According to r2SCAN+rVV10, Yb substituting for Ga at the 180° domain wall on (10$\bar{1}$0) in wurtzite GaN (inversion domain boundary of zigzag IDB* type, charge state 0, wall area per defect 99 Å²) has a shortest Yb bond length at the most stable site at the domain wall of 2.13 angstrom, a QTAIM (Bader) net charge of Yb at its lowest-energy position at the domain wall of 1.94 e, a shortest bond length of Yb in the energetically favored domain of 2.14 angstrom and an Yb Bader charge in the more stable domain of 1.93 e.